Computed values

DFT-HSE06 predicts that Ba3CdPtO6 (space group R-3c) has a calculated least direct gap of 4.02 eV, a calculated band gap with spin-orbit coupling of 3.69 eV and a calculated least direct gap with spin-orbit coupling of 3.81 eV.
DFT-r2SCAN predicts that Y2Ir3PtSi4 (space group P-4m2) has a width of hyperbolic range of 0.00 eV and a mean interband ε2 from 800 to 2500 nm of 37.